compound; space group; case; method; remark; result
Mo native oxide, modeled as a-MoO3 with 4.1 OH/nm²; -; reaction O-H* + Hf(NO3)4 → O-Hf(NO3)3* + HNO3, 1.46 nm² slab cell, gas phase at 10 Pa; transition-state theory on rev-vdW-DF2//r2SCAN+rVV10; "this method missed its lab check on sticking probabilities; a structure isn't fully relaxed; one patch of a glass that a learned potential made"; "log₁₀ of the net reaction rate per surface site (s⁻¹) at 150 °C, side reactions ignored 4.0; log₁₀ of the net reaction rate per surface site (s⁻¹) at 250 °C, side reactions ignored 3.5; log₁₀ of the net reaction rate per surface site (s⁻¹) at 350 °C, side reactions ignored 2.8; log₁₀ of the net reaction rate per surface site (s⁻¹) at 450 °C, side reactions ignored 2.2"
melt-quenched amorphous InGaZnO4 (quench rate 270 K/ps); -; metal atom (of those within 4 Å) whose 1s level changes most at interstitial H (charge +1); LAK on r2SCAN geometries; "such values missed their lab check; a learned potential made the glass; some sites include a lasting rearrangement of the glass"; "⁶⁷Zn QCC magnitude (C_Q), avg. of 12 sites where the metal is Zn 35.0 MHz; lowest absolute value of C_Q(⁶⁷Zn) across 12 Zn-occupied sites 16.5 MHz; maximum magnitude of the ⁶⁷Zn quadrupolar coupling constant C_Q over 12 sites where that atom is Zn 52.8 MHz; standard deviation (1σ) of the magnitude of the ⁶⁷Zn quadrupolar coupling constant C_Q over 12 Zn sites 12.2 MHz; size of the quadrupole coupling C_Q of ⁶⁷Zn (mean over the 4 sites where it's bonded to 3 O) 49.0 MHz; size of the quadrupole coupling C_Q of ⁶⁷Zn (mean over the 7 sites where it's bonded to 4 O) 29.6 MHz"
the reaction AlH2(CH3O)* → AlH(CH3O)* + H* on Al-terminated Al3Ta(110); -; -; harmonic transition-state theory on RPBE//rev-vdW-DF2; -; "log10 of the forward rate coefficient in s⁻¹ at 200 °C 6.8; log10 of the forward rate coefficient in s⁻¹ at 300 °C 8.0; log10 of the forward rate coefficient in s⁻¹ at 400 °C 8.9; log10 of the reaction probability per gas-surface collision at 300 °C 0.0"
elemental silicon (Si); -; W_i defect, spin magnetic moments of 1 and 0 μB in charge states +1 and 0, respectively; r²SCAN; "the carrier changes its orbital on the way; from an extrapolated curve; such barriers missed their lab check, and real ones can be far lower"; classical thermal barrier for hole capture from the 1D configuration-coordinate model, starting charge state 0 0.01 eV
reaction Ru(C2H5)Cp(CO)2(g) + 7 NH3(g) → Ru(s) + 7 HCN(g) + 2 CO(g) + 12 H2(g); -; -; RPBE//rev-vdW-DF2; this method missed its lab check, putting depositions too far uphill; "E_elec(products) − E_elec(reactants) 15.74 eV; thermodynamic driving force as ΔG of reaction at 200 °C, each gas at 1 bar 4.55 eV; thermodynamic driving force as ΔG of reaction at 300 °C, each gas at 1 bar 2.82 eV; thermodynamic driving force as ΔG of reaction at 400 °C, each gas at 1 bar 1.06 eV"
amorphous SiO2 surface with an OH density of 4.1 nm⁻²; -; reaction OH* + APTES → C9H22NO3Si* + H2O (APTES = (3-aminopropyl)triethoxysilane), 1.45 nm² slab cell, gas phase at 10 Pa; transition-state theory on r2SCAN+rVV10; "this method missed its lab check on sticking probabilities; a lower path may exist; one patch of a glass that a learned potential made; the slab has a lower form; with estimated vibrations"; "log₁₀ of the net reaction rate per surface site (s⁻¹) at 150 °C, side reactions ignored -6.9; log₁₀ of the net reaction rate per surface site (s⁻¹) at 250 °C, side reactions ignored -4.6; log₁₀ of the net reaction rate per surface site (s⁻¹) at 350 °C, side reactions ignored -4.6; log₁₀ of the net reaction rate per surface site (s⁻¹) at 450 °C, side reactions ignored -4.6"
5-atom Co cluster on θ-TaN(0001) terminated by one monolayer of NH in the next N positions; -; adsorption only, no surface reaction; GGA-PBEsol; "the same calculation in r2SCAN+rVV10 missed its lab check; rests on an intact structure that is metastable against reacting with the surface; an idealized termination; the flat form isn't level"; energy of the heaped or upright form less the flat-lying form -3.99 eV
substitutional Pt on the Ta site in amorphous Ta36Si14N50; -; site average; RPBE on r2SCAN geometries; "not checked against measurements; a learned potential made the glass; the glass settled further at some sites; only 1 site gave a value; sites were chosen for an easy hop of the host's atom"; migration barrier into a neighboring Ta vacancy 1.36 eV
In2O3 (amorphous); -; "O atom (bonded to 4 In; 3.67 Å from the defect) at an O vacancy (charge +2; the missing O was bonded to 4 In; nearest metals In at 2.1 Å, In at 2.2 Å, In at 2.9 Å, In at 3.0 Å and In at 3.9 Å)"; HSE06 on r2SCAN geometries; "such values missed their lab check; a learned potential made the glass"; ¹⁷O QCC (C_Q) 3.76 MHz
pseudomorphic Ru/Ir(110); -; -; rev-vdW-DF2; the same calculation in r2SCAN+rVV10 missed its lab check on wetting; "per-atom energy of deposited monolayer 1 relative to the unstrained bulk metal (negative if the film wets the substrate) 0.04 eV; formation energy per atom of monolayer 2 relative to the unstrained bulk metal 0.10 eV; formation energy per atom of monolayer 3 relative to the unstrained bulk metal 0.04 eV; first-monolayer wetting energy per unit area relative to the bulk metal (negative = wetting) 0.07 J/m2; binding energy per atom of the first monolayer relative to free atoms (positive = bound) 7.12 eV; energy per film atom to move the first monolayer from on top of the substrate to just below its top layer -0.09 eV"
interstitial H in a stack of amorphous Al2O3 between Mo(110) electrodes; -; 2.7 Å inside the electrode from interface 1, 8.9×10¹³ per cm²; LAK; "one site in one model; unstable Bader basins"; q_B(H), the net Bader charge -0.63 e
gaseous NbFCl2; -; name: dichlorofluoroniobium; ωB97M-V without VV10//ωB97X-D3(BJ); -; dipole moment 1.02 D
Si-H bond cleavage in SiH(SiH3)2-H (Si cluster model) by aqueous F⁻; -; 3 additional explicit H₂O, etchant at 1 mol L⁻¹, associative reaction path; ωB97M-V/C-PCM//B3LYP-D4; "this method missed its lab check; the change with temperature is unreliable"; log10 of the pseudo-first-order Eyring rate constant per bond in s⁻¹ at 80 °C and 1 mol/L etchant -5.6
bare Pt(111); -; "reaction MoO2Cl2 → MoO2Cl* + Cl* at a full inhibitor layer of aniline (bound by aniline → aniline*; 1.8 per nm²), less one molecule per cell,, 1.67 nm² cell, gas at 10 Pa"; transition-state theory on r2SCAN+rVV10; "not checked against measurements; with estimated vibrations"; "Arrhenius activation energy E_a with the adsorbed state as initial state, T = 400 °C 0.23 eV; base-10 logarithm of the Arrhenius A factor for reaction from the adsorbed precursor state in s⁻¹ at 400 °C 13.2; log10 of the rate constant from the adsorbed state in s⁻¹ at 400 °C 11.5; log k_b (base 10, backward reaction, s⁻¹) at 400 °C 9.9; log10 of the one-way (forward) rate per site in s⁻¹ at 400 °C, with no reverse reaction 4.2"
CH3N(CH)CH2CN(CH)CH3 adsorbed on Co(0001); -; -; optB88-vdW//rev-vdW-DF2; the same calculation in rev-vdW-DF2 missed its lab check; energy of formation from CH4(g), NH3(g) and H2(g) 6.77 eV
unsupported 6-cation-layer HfO2 (001) slab cleaved from the monoclinic P21/c phase; -; after adsorption of 4 H2O per 26 Å² on each of the two surfaces; LDA on r2SCAN+rVV10 geometries; "not checked against measurements; some molecules are loosely bound and turn easily; sensitive to the arrangement of H"; absolute difference in E_vac between the top and bottom surfaces 0.01 eV
CuAu-I Ga0.5Al0.5As; -; Li_i defect, chemically ordered alloy; DD-RSH-CAM + a hydrogenic model with r2SCAN's band mass; "a lower state may be missing; this method missed its lab check"; "(+/0) thermodynamic transition level above the valence band edge 2.02 eV; donor ionization energy (+/0) 0.02 eV"
tetragonal (P42/nmc) HfO2 with Mg on 3.12% of the cation sites and compensating vacancies on 1.56% of the O sites; -; clamped to the polar phase's (111) plane at -2% biaxial strain, in its own lowest orientation, one quasi-random Hf31MgO63 cell; r2SCAN+rVV10; "this method missed its lab check; the tetragonal cell is distorted, and is tetragonal only on average; linear only in small fields"; "average low-frequency dielectric constant at constant strain 40.1; out-of-plane static permittivity at fixed strain, fourfold axis about 55° from the film normal 48.0; smallest principal component of the clamped static dielectric tensor 18.3; intermediate principal static dielectric constant at constant strain 41.3; maximum principal static dielectric constant, strain-clamped 60.9"
intermediate species in Ga–N bond rupture via HF attack on Ga(OH)2(H2O)-NHGa(OH)2(H2O) (a molecular model of GaN) in aqueous medium; -; "3 further explicit waters, etchant at 1 mol/L, a path on which the metal first binds the new group; at this point: with the bond whole and a new group other than water on the metal"; ωB97M-V/SMD//B3LYP-D4; -; "Wiberg bond order (WBO) of the gallium–nitrogen bond to the leaving group 0.53; IAO partial charge of the central Ga 1.36 e; q_IAO(leaving N) -0.95 e; WBI of the newly formed Ga–F bond 0.46"
the gas-phase dissociation LaCl3(NH3) → LaCl2(NH3) + Cl; -; -; B2GP-PLYP-D3(BJ)//ωB97X-D3(BJ); not checked against measurements; bond dissociation energy at 0 K 5.59 eV
ZnTe; F-43m; interstitial Mo; r2SCAN+rVV10; -; "Bader charge on Mo for defect charge state q = +3 0.91 e; Bader charge on Mo for defect charge state q = +1 0.53 e; Bader charge on Mo for defect charge state q = 0 0.35 e"
β-trisilicon tetranitride; P6_3/m; Ge_N defect, charge 0, spin 1/2, on the N site with 3 Si at a mean 1.73 Å, about C3h symmetry, nucleus: Si with 4 N at 1.71 to 1.74 Å, 4.4 Å from the atom with the most spin, mean of 6 alike; HSE; this charge is never the stable one; "atomic spin population (Voronoi partitioning) 0.002 electrons; p-projected spin magnetization within the atom's PAW sphere 0.001 electrons"
Ni in place of one Si atom 5.4 Å below the Sc-terminated ScSi(010) surface; -; axes c < a < b; rev-vdW-DF2; run without spin, though it may be magnetic; "perpendicular height of nickel measured from the outermost atoms of the clean surface -5.46 Å; deviation of the nickel atom from the regular lattice position 0.07 Å; nearest-neighbor Ni–Si distance 2.34 Å; nearest-neighbor Ni–Sc distance 2.71 Å; partial charge on Ni from Bader analysis -1.51 e; maximum host-atom displacement Δr_max 0.10 Å"
hafnium(III) nitride (HfN); Fm-3m; Mn hopping between interstitial positions; optB86b-vdW on r2SCAN geometries; -; transition-state manganese magnetic moment 0.74 Bohr magnetons
Si_W substitutional defect at the coincidence-site interface of tetragonal-phase WSi2(110) and N-terminated TiN(111); -; interface area per antisite atom 0.71 nm², commensurate at 4:9 surface cells, 0.2° twist, TiN strains 1.2% / 0.4%; RPBE; "the same calculation in r2SCAN missed its lab check; an idealized interface, with no sites tried inside the TiN"; change in work of separation per antisite atom from the Rice–Wang model, antisite on the TiN fracture surface, negative for embrittlement -2.31 eV
TiN/o-Hf0.5Zr0.5O2/TiN stack in short circuit ((001)-oriented Pca2_1 film, Ti-terminated (111) electrodes); -; 8 cation planes thick, ordered alloy, rock-salt TiN strained to fit the film, abrupt single-domain model, polarization counted from cubic fluorite, with 1/2 O removed for each outermost cation at its top interface, polarized away from the top interface; RPBE on r2SCAN+rVV10 geometries; "not checked against measurements; the film became distorted at an interface; the reference film became distorted at an interface; includes any change in the interface's reconstruction"; ΔE vs. stoichiometric interface (ref. O2, 0 K, no correction) 4.75 eV per O removed
gas-phase reaction Li(OEt) → Li + OEt; -; -; a collision-limit estimate on ωB97M-V//PBE0-D3(BJ); not checked against measurements; "maximum possible log10 k∞ at 200 °C, k∞ in s⁻¹ -24.4; maximum possible log10 k∞ at 300 °C, k∞ in s⁻¹ -17.2; maximum possible log10 k∞ at 400 °C, k∞ in s⁻¹ -12.2"
MoO2Br2* → MoOBr2* + O* on Mo(110) precovered with 6.2 O/nm²; -; 1.12 nm² surface supercell; harmonic transition-state theory on r2SCAN+rVV10//rev-vdW-DF2; "the same calculation in rev-vdW-DF2 missed its lab check on clean surfaces' barriers; the layer rearranges into a higher form than its reference, and a lower one may exist; it may split as it lands; may be too fast, as any rise to the separated fragments isn't counted"; "log10 of the forward rate coefficient in s⁻¹ at 200 °C 6.4; log10 of the forward rate coefficient in s⁻¹ at 300 °C 7.5; log10 of the forward rate coefficient in s⁻¹ at 400 °C 8.3"
wurtzite-phase GaN in which arsenic occupies 8.33% of the anion positions; -; fully relaxed Ga48N44As4 supercell, single-domain; GGA-PBEsol; the same calculation in r2SCAN+rVV10 missed its lab check; "d33 2.8 pm/V; d31 -1.3 pm/V; d15 -2.8 pm/V; clamped-film piezoelectric coefficient d33,f along c 2.15 pm/V"
In-Ga-O in the amorphous phase (In:Ga at. ratio 3:1); -; "O atom (bonded to 4 In; to 3 In without the defect; 3.67 Å from the defect) at an O vacancy holding one H (charge -1; as H on metal; the missing O was bonded to 1 In and 2 Ga; nearest metals Ga at 1.8 Å, In at 2.0 Å, Ga at 2.7 Å, Ga at 3.0 Å and Ga at 3.5 Å)"; r²SCAN; "such values missed their lab check; a learned potential made the glass; it may ionize in a larger cell; metals trap two of the electrons, and in HSE06 such forms are almost never as stable as charge +1"; "¹⁷O QCC (C_Q) -2.36 MHz; EFG tensor asymmetry 0.89"
4H-SiC(0001) surface with each topmost Si atom terminated by one H atom; -; "etch step (*C)SiH3 + H(g) → *C• + SiH4(g) (H• breaking the last Si-C back bond, from the Si side; once the site has reacted with 2 H2), 0.98 nm² supercell"; HSE06-D3(BJ)//r2SCAN+rVV10 with a ωB97M-V cluster correction; "r2SCAN+rVV10 missed its lab check on barriers; a lower path may exist; on the hexagonally stacked one of this polytype's two terraces; other bonds change too; semilocal DFT tends to lower or remove radicals' barriers"; "energy barrier from the adsorbed reactants to the transition state 0.38 eV; TS energy relative to isolated reactants 0.43 eV; max(E_later − E_earlier) over all pairs of states on the reaction pathway, desorption included 0.43 eV"
dissociation step *SiFCH3 → *CH3 + *SiF on the (111) facet of Ir; -; -; optB88-vdW//rev-vdW-DF2; not checked against measurements; reaction energy with each species adsorbed separately -0.09 eV